Calculated properties

Q: What does r²SCAN give for VO (vanadium(II) oxide) (C2/m, #12)?
A: The density ρ is 5.63 g/cc and the cohesive energy of the solid is 5.96 eV per atom.
When VO (Fm-3m) is measured, the cohesive energy is 1195 kJ/mol (heats of formation). When VO (rock-salt, Fm-3m) is measured, the density is 5.55 g/cm³ (298 K, highly defective lattice with vacancies, pyknometry).

Task: estimate the r²SCAN result for RbBF<sub>4</sub> (rubidium fluoroborate) (I-42m, #121).
Answer: density ρ 2.71 g/cc, decomposition energy ΔE<sub>d</sub> (compound minus competing phases) 26 meV/atom and cohesive energy of the solid 4.97 eV per atom

Task: estimate the r²SCAN result for cesium palladium gold oxide (Cs<sub>2</sub>PdAuO<sub>4</sub>) (Amm2, #38).
Answer: density ρ 5.39 g/cc, cohesive energy of the solid 3.45 eV per atom and electronic density of states at the Fermi level N(E<sub>F</sub>) 0.371 per eV per atom

Q: What does r2SCAN+rVV10 give for RbFeCl4 (I-42m)?
A: The density ρ is 2.45 g/cc, the decomposition energy ΔE<sub>d</sub> (compound minus competing phases) is 13 meV/atom and the cohesive energy of the solid is 3.43 eV per atom.